compound  system  functional  remark  intrinsic-atomic-orbital (IAO) charge of O (ground state) [e]
a-HfO2 on a-In2O3  O atom (bonded to 2 In at 2.09 to 2.10 Å and 1 Hf at 2.16 Å; 4.0 Å from the defect's centre; 1.4 Å into the amorphous In2O3 from the interface) at an O vacancy with added 2 F (charge 0; 0.8 Å into the amorphous In2O3 from the interface) in a stack  HSE06  one small model of the interface  -0.81
SiO2/relaxed Si0.5Ge0.5(001)  O atom (bonded to 2 Si at 1.59 to 1.66 Å with an angle of 134°; 3.4 Å from the defect's centre; 1.5 Å into the amorphous SiO2 from the interface) at a Ge dangling bond (backed by two Si and one Ge) (charge -1; 0.3 Å into the Si0.5Ge0.5 from the interface) in a stack  HSE06  one small model of the interface; the alloy is an ordered stand-in  -0.92
SiO2 on the polar faces of 4H-SiC  O atom (bonded to 2 Si at 1.60 to 1.62 Å with an angle of 166°; 0.9 Å into the amorphous SiO2 from the interface at the Si face (0001) of 4H-SiC) in a stack  HSE06  one small model of the interface  -0.91
SiO2-on-germanium system with (001) substrate orientation  O atom (bonded to 1 Si at 1.60 Å and 1 Ge at 1.76 Å with an angle of 149°; 0.4 Å into the amorphous SiO2 from the interface) in a stack  HSE06  one small model of the interface  -0.87
HfO2/SiO2 on Si0.75Ge0.25(001) pseudomorphically strained to Si  O atom (bonded to 1 P at 1.63 Å and 1 Si at 1.64 Å with an angle of 151°; bonded to the added P; at the Si0.75Ge0.25/SiO2 interface at the channel's lower face) at a Si dangling bond (backed by two Ge and one O) with P in place of the Si (charge 0; 0.3 Å into the Si0.75Ge0.25 from the Si0.75Ge0.25/SiO2 interface at the channel's lower face) in a stack  HSE06  one small model of the interface; the alloy is an ordered stand-in  -0.85
amorphous SiO2 on amorphous InGaZnO4 (model 2)  O atom (bonded to 2 Si at 1.67 to 1.71 Å and 1 Zn at 2.21 Å; 0.5 Å into the amorphous SiO2 from the interface) in a stack  HSE06  one small model of the interface  -0.96
SiO2 on Si(001) (model 4)  O atom (bonded to 2 Si at 1.63 to 1.64 Å with an angle of 138°; 3.4 Å from the defect's centre; 0.1 Å into the Si from the interface) at a Si dangling bond (backed by three Si, a centre of the Pb family) (charge -1; 1.1 Å into the Si from the interface) in a stack  HSE06  one small model of the interface  -0.89
monoclinic HfO2(001) on amorphous SiO2  O atom (bonded to 1 Si at 1.67 Å and 1 Hf at 1.92 Å with an angle of 137°; bonded to the added Hf; 2.4 Å into the amorphous SiO2 from the interface) at interstitial Hf (charge -2; 1.1 Å into the amorphous SiO2 from the interface) in a stack  HSE06  one small model of the interface; includes a wider rearrangement of the stack; atoms move off their sites  -0.79
amorphous Al2O3 on amorphous SiO2  O atom (bonded to 2 Al at 1.69 to 1.70 Å with an angle of 129°; 1.2 Å into the amorphous Al2O3 from the interface) in a stack  HSE06  one small model of the interface  -0.94
a-Al2O3/ZnO(11-20)  O atom (bonded to 3 Al at 1.78 to 1.84 Å; 5.0 Å into the amorphous Al2O3 from the interface) in a stack  HSE06  one small model of the interface  -0.91
Al2O3-on-germanium system with (001) substrate orientation  O atom (bonded to 3 Al at 1.77 to 1.88 Å; 6.0 Å into the amorphous Al2O3 from the interface) in a stack  HSE06  one small model of the interface  -0.89
Si4O5N2-on-silicon system with (001) substrate orientation  O atom (bonded to 1 B at 1.37 Å and 1 Si at 1.68 Å with an angle of 150°; bonded to the added B; 0.7 Å into the amorphous Si4O5N2 from the interface) at a Si dangling bond (backed by two N and one O) with B in place of the Si (charge 0; 1.6 Å into the amorphous Si4O5N2 from the interface) in a stack  HSE06  one small model of the interface  -0.64
orthorhombic-phase (100) Hf0.5Zr0.5O2 on top of a-SiO2  O atom (bonded to 1 Si at 1.65 Å, 1 Hf at 2.22 Å and 1 Zr at 2.30 Å; 3.8 Å from the defect's centre; at the interface) at an O vacancy (charge +2; 0.4 Å into the orthorhombic Hf0.5Zr0.5O2 from the interface) in a stack  HSE06  one small model of the interface; the alloy is an ordered stand-in; atoms move off their sites  -0.88
a-Al2O3 on a-InGaZn4O7  O atom (bonded to 3 Al at 1.82 to 1.96 Å; 4.5 Å from the defect's centre; 5.3 Å into the amorphous Al2O3 from the interface) at an O vacancy (charge 0; 5.1 Å into the amorphous Al2O3 from the interface) in a stack  HSE06  one small model of the interface  -0.88
HfO2 on Ga-terminated GaAs(001)  O atom (bonded to 4 Hf at 2.07 to 2.27 Å; 6.0 Å into the amorphous HfO2 from the interface) in a stack  HSE06  one small model of the interface  -0.74
a-HfO2 on a-Al2O3  O atom (bonded to 2 Hf at 1.93 to 1.94 Å with an angle of 154°; 5.7 Å from the defect's centre; 4.7 Å into the amorphous HfO2 from the interface) at an O vacancy (charge -1; spin moment 1 μB; 1.7 Å into the amorphous HfO2 from the interface) in a stack  HSE06  one small model of the interface; includes a wider rearrangement of the stack  -0.72